Relaxed structures from a DFT study of interstitial H near the interface of SiO2 on the polar faces of Al0.25Ga0.75N

They can include metastable forms and reference structures, such as a clean host or a free molecule. Learned potentials proposed many of the starting structures, and made any amorphous part.

A periodic cell (Al20Ga59H7N75O73Si33, net moment 1 μB), relaxed in r2SCAN:
267
Lattice="11.4786 0 0 -0.4415 11.4701 0 0.8757 -0.6175 24.9292" pbc="T T T"
N 2.262 8.838 0.42
N 8.459 7.181 0.485
N 4.587 11.053 0.554
N 9.364 4.154 0.653
N 6.208 4.891 0.717
N 3.263 5.714 0.683
N 0.122 6.441 0.666
N 5.393 7.926 0.653
N 1.831 0.404 0.846
N 7.184 1.899 0.84
N 0.997 3.389 0.818
N 10.715 9.556 0.815
N 7.744 10.317 0.808
N 10.336 1.133 0.904
N 4.092 2.696 0.931
Ga 7.994 5.402 1.229
Ga 1.884 7.024 1.229
Ga 10.258 7.706 1.208
Ga 4.059 9.291 1.183
Ga 6.752 0.079 1.318
Ga 3.704 0.843 1.27
Ga 11.116 4.694 1.303
Al 4.984 6.17 1.346
Ga 7.179 8.513 1.286
Al 1.009 10.058 1.258
Al 0.554 1.654 1.434
Ga 8.971 2.389 1.375
Ga 2.747 3.975 1.397
Al 9.445 10.851 1.399
Ga 5.87 3.166 1.473
N 3.682 0.849 3.249
N 11.127 4.684 3.25
N 7.989 5.44 3.214
N 4.964 6.211 3.248
N 1.931 7.003 3.216
N 10.232 7.712 3.183
N 7.113 8.479 3.231
N 4.064 9.219 3.186
N 1.056 9.976 3.171
N 6.726 0.084 3.27
N 0.583 1.643 3.296
N 8.926 2.402 3.318
N 2.765 3.993 3.331
N 9.397 10.791 3.272
N 5.862 3.201 3.385
Ga 1.907 0.324 3.842
Ga 0.125 6.473 3.84
Al 5.376 7.98 3.836
Al 2.338 8.75 3.842
Ga 10.733 9.495 3.824
Ga 10.277 1.121 3.891
Ga 7.161 1.869 3.937
Ga 4.075 2.646 3.919
Ga 0.99 3.436 3.918
Ga 9.349 4.205 3.891
Al 6.273 4.968 3.895
Al 3.219 5.741 3.88
Ga 8.469 7.213 3.856
Ga 7.613 10.27 3.878
Ga 4.524 11.014 3.884
N 5.359 8.013 5.749
N 1.888 0.333 5.787
N 10.263 1.11 5.824
N 0.951 3.443 5.85
N 9.395 4.21 5.838
N 6.273 4.959 5.792
N 3.184 5.745 5.784
N 0.145 6.439 5.814
N 8.467 7.229 5.807
N 2.355 8.724 5.761
N 10.714 9.501 5.769
N 7.563 10.302 5.834
N 7.135 1.832 5.874
N 4.061 2.639 5.864
N 4.539 10.997 5.855
Al 6.705 0.079 6.443
Ga 0.564 1.62 6.421
Ga 8.925 2.397 6.417
Ga 2.735 3.953 6.444
Al 11.134 4.688 6.426
Al 1.884 6.977 6.395
Ga 10.251 7.721 6.401
Ga 7.123 8.494 6.446
Al 4.08 9.24 6.42
Ga 1.007 10.012 6.395
Ga 9.372 10.777 6.395
Ga 3.644 0.832 6.458
Ga 5.841 3.177 6.473
Ga 8.027 5.447 6.486
Ga 4.957 6.23 6.479
N 6.691 0.095 8.341
N 8.911 2.389 8.337
N 11.13 4.654 8.313
N 1.89 6.96 8.295
N 10.216 7.728 8.339
N 4.112 9.206 8.333
N 0.997 10.066 8.339
N 9.362 10.768 8.333
N 3.604 0.867 8.428
N 0.584 1.578 8.36
N 5.806 3.211 8.435
N 2.768 3.912 8.389
N 7.977 5.418 8.443
N 7.081 8.463 8.414
N 5.006 6.218 8.474
Ga 10.248 1.114 8.899
Al 4.063 2.663 8.948
Ga 0.087 6.455 8.9
Ga 2.305 8.765 8.94
Ga 7.579 10.269 8.932
Al 1.853 0.328 8.978
Ga 7.153 1.892 8.998
Ga 0.984 3.383 9.009
Ga 9.366 4.156 9.007
Ga 3.215 5.688 9.041
Ga 8.462 7.211 9.045
Ga 10.71 9.5 8.962
Ga 4.502 11.002 8.99
Al 6.266 4.934 9.13
Al 5.366 7.979 9.093
N 10.231 1.13 10.814
N 4.041 2.669 10.812
N 0.126 6.478 10.816
N 1.839 0.342 10.887
N 7.213 1.883 10.939
N 9.388 4.09 10.934
N 2.274 8.731 10.863
N 10.687 9.526 10.904
N 7.595 10.279 10.881
N 0.952 3.307 10.957
N 3.158 5.728 11.045
N 8.458 7.206 11.001
N 4.46 10.971 10.996
N 6.27 4.911 11.103
N 5.331 8.036 11.062
Al 1.829 6.99 11.234
Ga 3.623 0.887 11.261
Ga 9.376 10.816 11.277
Ga 6.694 0.116 11.506
Al 0.487 1.537 11.501
Al 8.962 2.348 11.549
Ga 11.168 4.68 11.487
Ga 7.159 8.515 11.526
Ga 5.793 3.061 11.6
Ga 2.703 3.874 11.669
Ga 8.12 5.383 11.674
Ga 10.281 7.729 11.675
Al 3.926 9.227 11.667
Ga 0.959 10.023 11.68
Ga 4.94 6.212 11.82
O 11.637 1.036 13.125
O 5.368 2.138 13.142
H 2.774 3.768 13.189
O 11.417 5.224 13.205
H 0.846 9.97 13.204
O 6.882 -0.244 13.251
O 9.216 2.114 13.254
O 3.271 9.041 13.269
O 8.729 5.386 13.392
O 7.607 8.917 13.479
O 5.061 6.275 13.659
Si 10.273 1.13 13.978
H 8.063 8.225 13.983
O 9.048 11.091 13.969
Si 7.52 10.503 14.137
Si 10.143 5.314 14.175
Si 5.413 2.406 14.728
Si 3.252 9.195 14.877
O 6.523 3.588 14.953
Si 4.421 6.37 15.145
O 4.2 10.479 15.089
O 3.901 2.772 15.183
O 10.296 4.077 15.205
O 3.181 5.304 15.249
O 10.181 6.634 15.164
O 10.732 1.551 15.47
O 3.838 7.833 15.472
O 1.317 3.324 15.645
O 6.867 10.417 15.601
O 5.909 1.185 15.672
O 1.877 9.418 15.745
Si 2.855 3.82 15.823
Si 5.839 -0.395 15.966
Si 11.233 3.024 15.974
O 8.011 5.507 16.075
Si 7.354 4.01 16.267
O 5.454 6.226 16.41
Si 9.139 6.652 16.395
O 8.707 8.236 16.559
O 10.961 9.661 16.702
O 8.411 2.9 16.781
Si 1.036 9.376 17.133
O 3.154 3.85 17.392
Si 9.524 9.38 17.407
O 6.292 4.085 17.502
O 5.044 10.679 17.475
O 10.878 3.095 17.567
O 8.633 10.713 17.688
O 9.724 6.234 17.843
Si 5.86 5.604 17.86
O 1.117 7.956 17.962
Si 9.35 2.92 18.117
O 1.556 10.547 18.163
O 7.161 6.229 18.648
Si 3.268 4.643 18.773
O 4.585 5.597 18.839
O 9.194 1.55 18.941
O 1.981 5.597 18.949
O 9.903 8.861 18.897
Si 5.518 -0.364 19.027
Si 8.607 0.055 19.043
Si 8.691 5.749 19.01
O 8.877 4.139 19.091
O 4.588 0.952 19.212
O 7.033 0.097 19.293
Si 1.517 7.101 19.299
Si 1.774 -0.363 19.683
O 3.421 3.461 19.844
O 2.137 1.198 19.892
O 4.61 9.785 19.867
O 2.763 7.861 19.991
Si 3.602 1.886 20.11
O 11.28 10.847 20.093
Si 10.06 9.809 20.212
O 8.758 10.742 20.34
O 9.127 6.443 20.392
O 11.771 6.876 20.365
Si 3.38 9.162 20.726
O 2.241 10.311 20.759
Si 10.384 7.121 21.149
O 10.24 8.718 21.37
O 4.262 1.918 21.58
O 5.775 -0.228 22.067
O 3.669 8.718 22.271
Si 5.217 1.165 22.615
O 10.228 6.485 22.67
O 6.17 8.633 23.12
O 5.341 4.194 23.192
O 1.567 7.301 23.193
O 8.767 4.107 23.338
O 11.489 4.224 23.26
O 2.737 4.708 23.303
O 6.417 1.94 23.389
O 10.154 1.903 23.355
O 7.417 6.26 23.37
O 8.176 -0.558 23.537
O 1.528 0.885 23.468
O 4.68 6.609 23.501
O 8.743 8.336 23.514
Si 2.678 8.39 23.532
Ga 5.992 10.365 23.495
Ga 1.163 5.566 23.639
O 1.942 9.857 23.644
O 10.314 10.36 23.602
Ga 7.005 3.726 23.703
Si 8.971 6.756 23.675
O 4.116 0.608 23.75
Si 10.186 3.45 23.763
Si 4.189 5.078 23.806
Si 6.151 7.232 23.801
Ga 11.26 0.6 23.853
Si 2.679 -0.067 24.016
Si 8.839 9.861 23.966
H 8.018 1.256 24.744
H 1.901 2.758 24.721
H 11.539 9.031 24.723
H 5.072 2.133 24.849

A periodic cell (Al20Ga59H7N75O73Si33, charge +1), relaxed in r2SCAN:
267
Lattice="11.4786 0 0 -0.4415 11.4701 0 0.8757 -0.6175 24.9292" pbc="T T T"
N 8.542 7.193 0.517
N 2.356 8.857 0.466
N 4.69 11.1 0.593
N 9.475 4.176 0.701
N 3.357 5.739 0.741
N 0.222 6.461 0.739
N 5.47 7.972 0.705
N 6.299 4.92 0.756
N 1.953 0.443 0.891
N 10.45 1.15 0.942
N 7.302 1.934 0.872
N 1.107 3.417 0.87
N 10.821 9.588 0.866
N 7.857 10.368 0.871
N 4.208 2.72 0.959
Ga 10.36 7.736 1.247
Ga 4.156 9.34 1.226
Ga 3.819 0.876 1.324
Ga 8.096 5.42 1.265
Ga 1.987 7.057 1.283
Ga 7.281 8.552 1.316
Al 1.124 10.091 1.295
Ga 6.858 0.119 1.357
Ga 9.094 2.413 1.418
Ga 2.862 3.998 1.442
Ga 11.225 4.718 1.364
Al 5.088 6.204 1.385
Al 0.667 1.681 1.475
Ga 5.986 3.198 1.502
Al 9.562 10.881 1.462
N 10.379 7.756 3.234
N 4.209 9.266 3.236
N 1.202 10.019 3.218
N 6.876 0.125 3.314
N 3.823 0.889 3.305
N 0.725 1.68 3.344
N 11.274 4.722 3.315
N 8.138 5.478 3.257
N 5.108 6.255 3.29
N 2.074 7.052 3.268
N 7.263 8.518 3.268
N 9.554 10.831 3.338
N 9.082 2.436 3.369
N 6.014 3.238 3.417
N 2.907 4.034 3.381
Ga 2.047 0.361 3.889
Ga 4.229 2.692 3.944
Ga 9.496 4.244 3.939
Al 6.425 5.01 3.921
Al 3.365 5.793 3.914
Ga 0.276 6.519 3.885
Ga 8.62 7.254 3.897
Al 5.531 8.026 3.869
Al 2.49 8.798 3.888
Ga 10.892 9.534 3.884
Ga 7.768 10.308 3.915
Ga 4.679 11.056 3.925
Ga 10.431 1.159 3.956
Ga 7.316 1.909 3.969
Ga 1.134 3.468 3.969
N 2.059 0.378 5.849
N 6.46 5.009 5.82
N 3.36 5.816 5.822
N 5.558 8.069 5.786
N 2.545 8.784 5.815
N 10.919 9.552 5.843
N 10.457 1.156 5.907
N 7.328 1.879 5.91
N 4.249 2.7 5.886
N 1.125 3.484 5.917
N 9.577 4.254 5.895
N 0.337 6.497 5.866
N 8.663 7.28 5.857
N 7.768 10.348 5.875
N 4.736 11.05 5.901
Ga 2.926 4.019 6.439
Al 6.918 0.124 6.473
Ga 3.83 0.892 6.453
Ga 0.757 1.663 6.5
Ga 9.11 2.442 6.468
Ga 6.037 3.225 6.483
Al 11.317 4.759 6.463
Ga 8.212 5.501 6.521
Ga 5.149 6.287 6.491
Al 2.071 7.049 6.453
Ga 10.449 7.771 6.463
Ga 7.326 8.549 6.49
Al 4.28 9.288 6.453
Ga 1.214 10.056 6.477
Ga 9.569 10.814 6.459
N 6.954 0.14 8.372
N 3.818 0.95 8.403
N 9.121 2.427 8.404
N 6.027 3.257 8.448
N 2.984 4.002 8.376
N 11.334 4.758 8.357
N 2.11 7.062 8.378
N 10.456 7.794 8.408
N 4.364 9.262 8.368
N 9.607 10.808 8.411
N 0.821 1.634 8.511
N 8.19 5.474 8.483
N 5.229 6.282 8.48
N 7.334 8.528 8.461
N 1.271 10.114 8.458
Al 4.268 2.733 8.915
Ga 4.723 11.105 8.927
Al 2.151 0.376 9.039
Ga 10.443 1.146 8.955
Ga 7.347 1.93 9.033
Ga 1.212 3.523 8.971
Ga 9.577 4.209 9.032
Ga 3.441 5.768 9.042
Ga 0.321 6.544 9.005
Ga 10.964 9.552 9.05
Ga 7.83 10.316 9.039
Al 6.468 4.987 9.125
Ga 8.699 7.268 9.091
Al 5.633 8.028 9.114
Ga 2.614 8.833 9.061
N 4.231 2.788 10.751
N 4.689 11.145 10.837
N 10.508 1.188 10.907
N 1.182 3.464 10.934
N 0.413 6.583 10.949
N 7.389 1.901 11.025
N 9.609 4.109 10.951
N 3.392 5.804 11.013
N 8.761 7.232 11.028
N 11.026 9.567 10.987
N 7.909 10.339 11.013
N 2.13 0.429 11.053
Al 0.775 1.695 11.103
N 6.454 4.951 11.097
N 5.657 8.058 11.064
N 2.741 8.832 11.111
Al 2.139 7.083 11.351
Ga 6.906 0.084 11.528
Ga 3.957 1.051 11.485
Ga 5.956 3.104 11.547
Ga 11.36 4.769 11.541
Ga 9.709 10.852 11.47
Al 9.162 2.374 11.578
Ga 2.947 3.986 11.624
Ga 8.301 5.418 11.622
Al 4.554 9.466 11.641
Ga 7.48 8.509 11.702
Ga 1.304 10.044 11.694
Ga 5.141 6.263 11.809
Ga 10.525 7.784 11.755
O 5.788 10.369 12.942
O 5.07 1.8 12.97
H 2.96 3.83 13.135
O 9.175 1.836 13.222
O 11.369 5.125 13.309
H 10.515 7.905 13.28
O 10.656 -0.32 13.367
O 8.649 5.118 13.355
O 7.606 8.655 13.541
O 1.28 9.604 13.489
O 4.868 6.137 13.632
H 10.751 10.471 13.82
Si 9.584 0.695 14.241
Si 10.025 5.139 14.189
Si 6.862 9.931 14.16
O 8.331 -0.296 14.482
O 2.984 7.695 14.456
Si 5.049 2.143 14.582
O 3.497 10.294 14.639
O 6.21 3.298 14.674
Si 2.307 9.177 14.664
Si 3.897 6.377 14.906
O 3.578 2.613 15.068
O 10.043 3.823 15.121
O 2.826 5.148 15.144
O 9.968 6.421 15.201
O 5.457 0.821 15.421
O 10.461 1.262 15.463
O 5.931 9.788 15.471
O 1.007 3.053 15.616
Si 4.633 10.74 15.723
Si 2.527 3.66 15.752
O 7.54 5.529 15.775
Si 10.911 2.779 15.956
Si 6.903 4.03 15.963
O 1.639 9.237 16.106
Si 8.74 6.568 16.229
O 4.729 6.58 16.33
O 8.385 8.157 16.418
O 7.929 2.969 16.616
O 10.64 9.577 16.614
O 5.668 4.233 16.992
O 4.1 10.53 17.218
O 2.773 3.708 17.325
Si 0.611 9.271 17.326
Si 9.172 9.303 17.265
O 8.255 10.63 17.424
O 10.398 2.895 17.504
Si 5.316 5.695 17.61
O 9.21 6.093 17.703
Si 8.821 2.855 17.977
O 0.677 7.827 18.062
O 6.669 6.164 18.434
O 1.031 10.46 18.362
Si 8.074 -0.088 18.747
O 8.509 1.459 18.705
Si 2.868 4.492 18.722
O 4.153 5.487 18.705
Si 4.47 10.953 18.744
O 6.491 -0.25 18.775
O 9.565 8.877 18.779
O 1.56 5.419 18.938
Si 8.181 5.666 18.881
O 8.347 4.047 18.981
O 4.169 0.888 19.051
Si 1.131 6.928 19.337
O 4.046 9.733 19.729
O 3.029 3.31 19.8
Si 0.884 10.964 19.914
O 2.421 7.625 20.022
Si 3.33 1.762 20.136
Si 9.565 9.789 20.135
O 8.225 10.68 20.088
O 1.885 0.989 20.198
O 8.676 6.345 20.259
O 11.351 6.788 20.347
O 10.793 10.836 20.272
Si 2.984 8.98 20.704
O 1.715 9.976 20.884
Si 9.923 7.044 21.034
O 9.65 8.634 21.243
O 4.259 1.855 21.459
O 5.81 -0.235 22.046
O 3.565 8.604 22.177
Si 5.246 1.179 22.542
O 9.976 6.431 22.549
O 5.382 4.223 23.235
O 6.12 8.674 23.168
O 6.453 1.969 23.297
O 11.498 4.328 23.281
O 1.534 7.346 23.314
O 10.27 1.928 23.401
O 8.811 4.089 23.412
O 2.787 4.721 23.373
O 7.386 6.268 23.435
O 1.609 0.889 23.514
Ga 6.063 10.426 23.499
O 8.258 -0.545 23.567
O 4.683 6.646 23.569
Si 2.725 8.379 23.567
O 10.39 10.346 23.609
O 4.187 0.678 23.74
Ga 7.045 3.728 23.721
Ga 1.225 5.59 23.707
Si 8.937 6.754 23.729
O 8.721 8.343 23.651
O 2.087 9.884 23.709
Si 10.256 3.475 23.809
Ga 11.344 0.591 23.884
Si 4.239 5.101 23.868
Si 6.155 7.278 23.859
Si 8.917 9.879 24.024
Si 2.783 -0.033 24.061
H 8.158 1.286 24.775
H 2.011 2.791 24.774
H 11.642 9.059 24.773
H 5.167 2.133 24.871

A periodic cell (Al20Ga59H7N75O73Si33, charge -1), relaxed in r2SCAN:
267
Lattice="11.4786 0 0 -0.4415 11.4701 0 0.8757 -0.6175 24.9292" pbc="T T T"
N 2.262 8.841 0.42
N 8.459 7.183 0.488
N 4.585 11.055 0.562
N 9.362 4.157 0.656
N 6.206 4.893 0.721
N 3.259 5.716 0.691
N 0.12 6.445 0.669
N 5.391 7.926 0.66
N 1.832 0.409 0.843
N 7.182 1.901 0.842
N 0.994 3.394 0.821
N 10.716 9.562 0.815
N 7.743 10.318 0.809
N 10.334 1.136 0.904
N 4.091 2.699 0.934
Ga 7.992 5.406 1.238
Ga 1.88 7.029 1.238
Ga 10.257 7.711 1.215
Ga 4.057 9.292 1.194
Ga 6.753 0.082 1.327
Ga 3.701 0.847 1.282
Ga 11.114 4.699 1.312
Ga 7.179 8.514 1.294
Al 1.01 10.063 1.262
Al 0.552 1.657 1.437
Ga 8.969 2.392 1.381
Ga 2.744 3.977 1.407
Al 4.981 6.171 1.355
Al 9.445 10.854 1.404
Ga 5.869 3.169 1.479
N 7.985 5.448 3.218
N 1.927 7.012 3.221
N 10.229 7.72 3.185
N 7.109 8.485 3.234
N 4.06 9.224 3.191
N 1.054 9.984 3.172
N 6.723 0.09 3.272
N 3.678 0.856 3.255
N 0.58 1.65 3.296
N 8.923 2.409 3.319
N 2.761 4 3.337
N 11.123 4.692 3.254
N 4.96 6.218 3.253
N 9.394 10.797 3.273
N 5.859 3.208 3.388
Al 5.373 7.987 3.848
Ga 10.73 9.503 3.834
Ga 1.902 0.331 3.855
Ga 10.274 1.128 3.898
Ga 7.159 1.876 3.947
Ga 4.072 2.654 3.929
Ga 0.984 3.441 3.928
Ga 9.345 4.212 3.903
Al 6.27 4.976 3.905
Al 3.214 5.75 3.891
Ga 0.12 6.482 3.853
Ga 8.466 7.221 3.868
Al 2.334 8.758 3.854
Ga 7.61 10.277 3.889
Ga 4.521 11.02 3.896
N 1.881 0.343 5.794
N 10.257 1.121 5.823
N 9.389 4.22 5.844
N 6.268 4.971 5.796
N 3.178 5.759 5.789
N 0.138 6.453 5.818
N 8.463 7.242 5.811
N 5.354 8.025 5.755
N 2.349 8.736 5.769
N 10.71 9.513 5.77
N 7.558 10.312 5.834
N 7.131 1.842 5.878
N 4.057 2.65 5.866
N 0.943 3.454 5.855
N 4.535 11.006 5.858
Ga 0.553 1.629 6.439
Ga 8.923 2.404 6.435
Al 11.128 4.704 6.437
Al 1.876 6.99 6.411
Ga 10.245 7.738 6.424
Al 4.075 9.25 6.436
Ga 0.997 10.023 6.417
Ga 9.366 10.788 6.407
Al 6.701 0.088 6.457
Ga 3.639 0.842 6.469
Ga 5.838 3.189 6.484
Ga 2.73 3.965 6.451
Ga 8.022 5.462 6.501
Ga 4.953 6.243 6.495
Ga 7.12 8.507 6.466
N 6.685 0.108 8.344
N 8.909 2.398 8.347
N 11.123 4.678 8.316
N 1.877 6.976 8.306
N 4.104 9.219 8.343
N 9.354 10.783 8.326
N 3.599 0.881 8.427
N 0.571 1.591 8.37
N 5.799 3.227 8.436
N 2.762 3.927 8.387
N 7.971 5.436 8.447
N 10.208 7.754 8.353
N 7.076 8.479 8.418
N 0.983 10.082 8.355
N 5 6.234 8.48
Ga 10.234 1.107 8.942
Ga 0.07 6.479 8.928
Al 1.848 0.346 8.989
Ga 7.145 1.903 9.009
Al 4.057 2.677 8.953
Ga 0.975 3.401 9.009
Ga 9.358 4.171 9.014
Ga 3.207 5.704 9.05
Ga 2.296 8.783 8.958
Ga 10.683 9.532 9.009
Ga 7.585 10.285 8.969
Ga 4.499 11.016 9.007
Al 6.263 4.949 9.143
Ga 8.453 7.233 9.077
Al 5.369 7.998 9.12
N 10.221 1.13 10.844
N 4.033 2.689 10.809
N 11.581 6.51 10.841
N 1.836 0.369 10.889
N 7.2 1.906 10.94
N 0.947 3.336 10.943
N 9.382 4.109 10.929
N 2.259 8.748 10.879
N 10.657 9.559 10.931
N 7.588 10.304 10.877
N 3.141 5.742 11.043
N 8.465 7.225 11.01
N 4.449 10.987 11.004
N 6.268 4.929 11.108
N 5.322 8.046 11.067
Al 1.813 7.006 11.241
Ga 3.622 0.908 11.283
Ga 6.696 0.123 11.519
Al 0.481 1.569 11.488
Al 8.952 2.369 11.547
Ga 11.156 4.699 11.496
Ga 9.339 10.83 11.473
Ga 5.785 3.078 11.606
Ga 7.164 8.539 11.639
Ga 2.692 3.89 11.669
Ga 8.125 5.414 11.694
Ga 10.248 7.769 11.687
Al 3.924 9.237 11.677
Ga 0.936 10.049 11.684
Ga 4.933 6.232 11.813
O 11.673 1.142 13.135
O 5.308 2.149 13.134
H 2.761 3.764 13.188
O 11.436 5.17 13.226
H 10.444 7.861 13.2
H 0.855 10.036 13.21
O 6.896 -0.113 13.278
O 9.207 2.155 13.252
O 3.267 9.067 13.282
O 8.751 5.314 13.399
O 7.556 8.91 13.397
O 4.989 6.214 13.651
O 9.085 11.071 13.656
Si 10.266 1.138 13.916
Si 7.517 10.401 13.99
Si 10.155 5.258 14.192
Si 5.4 2.363 14.727
Si 3.269 9.167 14.893
O 6.503 3.555 14.952
Si 4.365 6.308 15.136
O 4.326 10.35 15.138
O 3.888 2.695 15.217
O 10.289 3.999 15.203
O 10.216 6.545 15.217
O 3.15 5.216 15.265
O 10.661 1.46 15.457
O 3.71 7.74 15.457
O 7.014 10.457 15.535
O 5.909 1.148 15.663
O 1.295 3.204 15.651
Si 2.822 3.733 15.832
O 1.905 9.47 15.767
Si 5.532 11.033 15.94
Si 11.202 2.927 15.966
O 7.992 5.479 16.086
Si 7.336 3.983 16.263
O 5.418 6.206 16.395
Si 9.127 6.629 16.391
O 8.722 8.208 16.602
O 10.959 9.669 16.715
O 8.381 2.869 16.799
Si 1.037 9.383 17.135
O 3.096 3.789 17.41
Si 9.524 9.362 17.426
O 6.263 4.062 17.492
O 5.22 10.662 17.475
O 10.856 3.015 17.563
O 8.614 10.678 17.744
Si 5.84 5.585 17.838
O 9.703 6.2 17.85
O 1.121 7.951 17.952
Si 9.329 2.887 18.125
O 1.551 10.539 18.187
O 7.135 6.196 18.653
Si 3.249 4.618 18.763
O 4.558 5.581 18.813
O 9.941 8.859 18.917
Si 5.552 -0.381 19.017
O 9.179 1.53 18.973
O 1.969 5.582 18.951
Si 8.67 5.723 19.009
Si 8.604 0.032 19.093
O 8.866 4.111 19.102
O 4.586 0.921 19.166
Si 1.507 7.09 19.288
O 7.038 0.092 19.402
Si 1.783 -0.368 19.701
O 3.437 3.449 19.846
O 4.604 9.768 19.844
O 2.153 1.193 19.901
O 2.747 7.854 19.992
Si 3.627 1.87 20.083
O 11.295 10.848 20.139
Si 10.082 9.799 20.235
O 9.108 6.427 20.391
O 11.76 6.857 20.355
O 8.778 10.725 20.384
Si 3.383 9.15 20.718
O 2.258 10.31 20.773
Si 10.372 7.102 21.139
O 10.252 8.697 21.385
O 4.312 1.901 21.542
O 5.762 -0.257 22.088
O 3.673 8.697 22.263
Si 5.23 1.156 22.61
O 10.22 6.47 22.667
O 6.171 8.627 23.13
O 5.33 4.172 23.212
O 1.561 7.307 23.199
O 8.764 4.102 23.341
O 11.489 4.224 23.265
O 2.733 4.712 23.309
O 6.433 1.929 23.38
O 10.154 1.904 23.357
O 7.416 6.256 23.376
O 8.175 -0.561 23.541
O 1.524 0.886 23.467
O 4.686 6.598 23.504
O 8.745 8.334 23.516
Si 2.681 8.392 23.529
Ga 5.992 10.357 23.515
Ga 1.158 5.571 23.645
O 1.96 9.865 23.636
O 10.313 10.36 23.601
O 4.108 0.639 23.744
Ga 7.004 3.718 23.709
Si 8.972 6.754 23.677
Si 10.185 3.451 23.769
Si 4.185 5.073 23.817
Si 6.152 7.226 23.811
Ga 11.257 0.6 23.856
Si 2.682 -0.058 24.013
Si 8.839 9.859 23.968
H 8.015 1.257 24.746
H 1.899 2.766 24.725
H 11.54 9.034 24.722
H 5.06 2.134 24.852
